Calculated properties

With optB88-vdW//r2SCAN+rVV10, we obtain for tetrakis(dimethylamido)hafnium adsorbed on a full inhibitor layer of dichlorodimethylsilane (bound by SiMe2Cl2 + H* → SiC2H6Cl* + HCl; 2.6 per nm²), less one molecule per cell, on a-Si3N4 slab terminated by NH2 (4.3 nm⁻²) and NH (4.3 nm⁻²) (1.16 nm² supercell) (remark: not checked against measurements; one patch of a glass that a learned potential made; the slab has a lower form) a molecular E_ads, negative for exothermic adsorption of -1.13 eV. Calculations on H2 adsorbed on a full inhibitor layer of trimethoxy(phenyl)silane (bound by SiPh(OMe)3 + H* → SiC8H11O2* + CH4O; 2.1 per nm²) on amorphous SiO2 with 4.1×10¹⁴ OH/cm² (1.45 nm² supercell) with ωB97M-V//r2SCAN+rVV10 (remark: r2SCAN+rVV10 missed its lab check on layers' densities and losses; one patch of a glass that a learned potential made; the slab has a lower form) yield a molecular E_ads, negative for exothermic adsorption of -0.05 eV. With optB88-vdW//r2SCAN+rVV10, we obtain for HfCl4 adsorbed on a full inhibitor layer of CF3COOH (bound by CF3COOH → C2O2F3* + ½ H2; 6.3 per nm²), less one molecule per cell, on pristine Ru(0001) (1.57 nm² supercell) (remark: not checked against measurements) a molecular E_ads, negative for exothermic adsorption of -0.43 eV. With rev-vdW-DF2//r2SCAN+rVV10, we obtain for MoCl5 adsorbed on a full inhibitor layer of HCOOH (bound by HCOOH → CHO2* + ½ H2; 7.4 per nm²), less one molecule per cell, on pristine W(110) (1.48 nm² supercell) (remark: not checked against measurements) a molecular E_ads, negative for exothermic adsorption of -1.76 eV. Calculations on dichlorodimethylsilane adsorbed on amorphous Al2O3 with 7.2 OH per nm² (1.11 nm² cell) with ωB97M-V//r2SCAN+rVV10 (remark: not checked against measurements; one patch of a glass that a learned potential made; the slab has a lower form) yield a molecular E_ads, negative for exothermic adsorption of -0.95 eV. Calculations on tetrakis(ethylmethylamido)hafnium adsorbed on a full inhibitor layer of butanethiol (bound by BuSH → C4H9S* + ½ H2; 6.1 per nm²), less one molecule per cell, on pristine Cu(111) (1.48 nm² supercell) with optB88-vdW//r2SCAN+rVV10 (remark: not checked against measurements) yield a molecular E_ads, negative for exothermic adsorption of -0.93 eV. With r2SCAN+rVV10, we obtain for AsH3 adsorbed on amorphous HfO2 with 6.7×10¹⁴ OH/cm² (1.19 nm² supercell) (remark: not checked against measurements; one patch of a glass that a learned potential made) a molecular E_ads, negative for exothermic adsorption of -0.53 eV.